Computed values

Q: What does PBEsol give for As1 Ga2 P1 [No. 156]?
A: The polycrystalline shear modulus in the Voigt-Reuss-Hill approximation is 48.04 GPa, the polycrystalline Young's modulus (Hill) is 119.3 GPa, the elastic modulus C11 is 149.2 GPa, the elastic modulus C12 is 45.57 GPa and the elastic modulus C13 is 35.84 GPa.